DFT results

r2SCAN meta-GGA run on ε-Au3In, neutral indium vacancy (V_In), in the indium-rich limit (remark: ends as Au on In's site beside a vacancy of Au) finished: energy of formation = 1.04 eV
HSE06 hybrid DFT run on zinc blende aluminum arsenide, hydrogen-vacancy pair (H_i–V_Al) (remark: v_Al–H_i can rearrange into a lower defect; v_Al can rearrange into a lower defect) finished: complex binding energy (Fermi level in the middle of the gap, energy cost of separating the pair) = 2.28 eV, complex binding energy (Fermi level at the conduction band minimum, energy cost of separating the pair) = 0.53 eV, complex binding energy (neutral defects, energy cost of separating the pair) = 2.77 eV
r2SCAN with HSE06 band edges run on SrCaMg2F8 (I-4), fluorine vacancy (V_F), Wyckoff position 8g (0.18, 0.75, 0.83) (remark: From another starting structure this defect rearranged the whole cell, so a lower form exists, its energies are upper limits, and its levels may be wrong) finished: luminescence band width at room temperature for capture of a hole by the defect with charge 0 = 0.93 eV
r2SCAN+U run on ZnCoF6 (R-3), (10-11) surface, ending in half a plane of Zn over F finished: surface energy per unit area = 0.61 J m⁻²